Computed values

We ran ωB97M-V/SMD//B3LYP-D4 with no outer waters on aqueous complex formation ([Ge(H2O)4]^2+ + C4H4O6^2- = [Ge(C4H4O6)(H2O)] + 3 H2O) (ligand, in any protonation state: L-tartrate) (remark: this method missed its lab check; the method's mean absolute error on like measurements is 9.3 log units) and found that its base-10 logarithm of the binding constant K at 25 °C is 26.7 and its ΔG°_rxn(25 °C) is -152.6 kJ/mol.
When the reaction [Ga(H2O)6]³⁺ + C7H5N2⁻ ⇌ [Ga(C7H6N2)(OH)(H2O)4]²⁺ + H2O in aqueous solution (ligand, in any protonation state: benzimidazole) is calculated with r2SCAN-D4/SMD//B3LYP-D4 with 12 explicit outer waters (remark: the same calculation in ωB97M-V/SMD missed its lab check; the method's mean absolute error on like measurements is 2.9 log units), the base-10 logarithm of the binding constant K at 25 °C is 14.6.
When the aqueous equilibrium [Ca(H2O)9]²⁺ + C10H12N2O8⁴⁻ ⇌ [Ca(C10H12N2O8)(H2O)2]²⁻ + 7 H2O (ligand, in any protonation state: ethylenediaminetetraacetate) is calculated with PBE0-D3(BJ)/SMD//B3LYP-D4 with no outer waters (remark: the same calculation in ωB97M-V/SMD missed its lab check; the method's mean absolute error on like measurements is 10.0 log units), the base-10 logarithm of the binding constant K at 25 °C is 36.8.
When the aqueous equilibrium [Ti(H2O)6]³⁺ + C2O4²⁻ ⇌ [Ti(C2O4)(H2O)4]⁺ + 2 H2O (ligand, in any protonation state: oxalate) is calculated with PBE0-D3(BJ)/SMD//B3LYP-D4 with no outer waters (remark: the same calculation in ωB97M-V/SMD missed its lab check; the method's mean absolute error on like measurements is 10.0 log units), the base-10 logarithm of the binding constant K at 25 °C is 24.3.
We ran LC-ωPBE-D3(BJ)/SMD//B3LYP-D4 with no outer waters on the aqueous equilibrium [Ag(C3H4N2)(OH)] + C3H3N2⁻ ⇌ [Ag(C3H3N2)2]⁻ + H2O (ligand, in any protonation state: pyrazole) (remark: the same calculation in ωB97M-V/SMD missed its lab check; the method's mean absolute error on like measurements is 10.4 log units) and found that its base-10 logarithm of the binding constant K at 25 °C is 9.9.
When the aqueous equilibrium [Cd(SO4)(H2O)5] + SO4²⁻ ⇌ [Cd(SO4)2(H2O)4]²⁻ + H2O (ligand, in any protonation state: sulfate) is calculated with PBE0-D3(BJ)/SMD//B3LYP-D4 with no outer waters (remark: the same calculation in ωB97M-V/SMD missed its lab check; the method's mean absolute error on like measurements is 10.0 log units), the base-10 logarithm of the binding constant K at 25 °C is 7.3.
We ran LC-ωPBE-D3(BJ)/SMD//B3LYP-D4 with no outer waters on the displacement of 2 H2O from [Cd(H2O)7]²⁺ by Br⁻ to yield [CdBr(H2O)5]⁺ in water (remark: the same calculation in ωB97M-V/SMD missed its lab check; the method's mean absolute error on like measurements is 10.4 log units) and found that its base-10 logarithm of the binding constant K at 25 °C is 12.0.
We ran r2SCAN-D4/SMD//B3LYP-D4 with 12 explicit outer waters on the aqueous equilibrium [Ba(H2O)9]²⁺ + H3SiO4⁻ ⇌ [Ba(H3SiO4)(H2O)8]⁺ + H2O (ligand, in any protonation state: silicate) (remark: the same calculation in ωB97M-V/SMD missed its lab check; the method's mean absolute error on like measurements is 2.9 log units) and found that its base-10 logarithm of the binding constant K at 25 °C is -5.8.
We ran PBE0-D3(BJ)/SMD//B3LYP-D4 with no outer waters on the reaction [Ce(H2O)8]³⁺ + CHO2⁻ ⇌ [Ce(CHO2)(H2O)7]²⁺ + H2O in aqueous solution (ligand, in any protonation state: formate) (remark: the same calculation in ωB97M-V/SMD missed its lab check; the method's mean absolute error on like measurements is 10.0 log units) and found that its base-10 logarithm of the binding constant K at 25 °C is 6.1.
When the reaction [Ce(C6H4O2)2(H2O)4]⁻(aq) + C6H4O2²⁻(aq) ⇌ [Ce(C6H4O2)2(C6H5O2)(OH)]³⁻(aq) + 3 H2O (ligand, in any protonation state: catecholate) is calculated with ωB97M-V/SMD//B3LYP-D4 with no outer waters (remark: this method missed its lab check; the method's mean absolute error on like measurements is 9.3 log units), the base-10 logarithm of the binding constant K at 25 °C is 14.1 and the ΔG°_rxn(25 °C) is -80.6 kJ/mol.
We ran ωB97M-V/SMD//B3LYP-D4 with 12 explicit outer waters on the aqueous equilibrium [Fe(C5H7O2)(H2O)4]²⁺ + C5H7O2⁻ ⇌ [Fe(C5H7O2)2(H2O)2]⁺ + 2 H2O (ligand, in any protonation state: acetylacetonate) (remark: this method missed its lab check; the method's mean absolute error on like measurements is 2.5 log units) and found that its base-10 logarithm of the binding constant K at 25 °C is 11.2 and its ΔG°_rxn(25 °C) is -63.7 kJ/mol.
When [Sn(NO3)(H2O)3]⁺(aq) + NO3⁻(aq) ⇌ [Sn(NO3)2(H2O)2](aq) + H2O (ligand, in any protonation state: nitrate) is calculated with r2SCAN-D4/SMD//B3LYP-D4 with 12 explicit outer waters (remark: the same calculation in ωB97M-V/SMD missed its lab check; the method's mean absolute error on like measurements is 2.9 log units), the base-10 logarithm of the binding constant K at 25 °C is -4.2.
When the aqueous equilibrium [Co(CH2N5)(H2O)5]²⁺ + CH2N5⁻ ⇌ [Co(CH2N5)(CH3N5)(OH)(H2O)3]⁺ + H2O (ligand, in any protonation state: 5-aminotetrazolate) is calculated with ωB97M-V/SMD//B3LYP-D4 with no outer waters (remark: this method missed its lab check; the method's mean absolute error on like measurements is 9.3 log units; a ligand is largely a radical, so the oxidation state is only formal), the base-10 logarithm of the binding constant K at 25 °C is 5.1 and the ΔG°_rxn(25 °C) is -28.9 kJ/mol.
When the reaction [Ru(C3H2O4)2(H2O)2]⁻(aq) + C3H2O4²⁻(aq) ⇌ [Ru(C3H2O4)3]³⁻(aq) + 2 H2O (ligand, in any protonation state: malonate) is calculated with PBE0-D3(BJ)/SMD//B3LYP-D4 with no outer waters (remark: the same calculation in ωB97M-V/SMD missed its lab check; the method's mean absolute error on like measurements is 10.0 log units), the base-10 logarithm of the binding constant K at 25 °C is 13.1.
When [Fe(C2H3O2)2(H2O)4]⁺(aq) + C2H3O2⁻(aq) ⇌ [Fe(C2H3O2)3(H2O)3](aq) + H2O (ligand, in any protonation state: acetate) is calculated with r2SCAN-D4/SMD//B3LYP-D4 with no outer waters (remark: the same calculation in ωB97M-V/SMD missed its lab check; the method's mean absolute error on like measurements is 10.1 log units), the base-10 logarithm of the binding constant K at 25 °C is 11.0.
When the aqueous equilibrium [Sn(H2PO4)(H2O)4]⁺ + H2PO4⁻ ⇌ [Sn(H2PO4)2(H2O)] + 3 H2O (ligand, in any protonation state: phosphate) is calculated with LC-ωPBE-D3(BJ)/SMD//B3LYP-D4 with no outer waters (remark: the same calculation in ωB97M-V/SMD missed its lab check; the method's mean absolute error on like measurements is 10.4 log units), the base-10 logarithm of the binding constant K at 25 °C is 12.3.